Computed values

r2SCAN+U+rVV10 run on Li2WCl6 in R-3 finished: maximum sphere-projected spin moment = 1.27 μ_B